First-principles data

At the hybrid DFT (HSE06) level, the (100) surface of HfSi₂C₃ (Imm2, No. 44) (9.6 Å thick layer) shows a mean distance to the nearest neighbour of 1.897 Å, a distance between the film's outermost nuclei of 8.459 Å and a shortest distance between two atoms of 1.801 Å.